Computed values

orthorhombic AgCu₂In (Ama2, #40) | PET-MAD-S 1.6 (machine-learned potential) | G_VRH: 31.74 GPa | E_Hill: 86.08 GPa | Poisson's ratio ν_H in the Hill approximation: 0.356 | longitudinal sound speed in the polycrystalline material: 3.878 km/s | transverse acoustic velocity v_T in polycrystalline form: 1.834 km/s | Debye temperature Θ_D from the average sound velocity: 247.0 K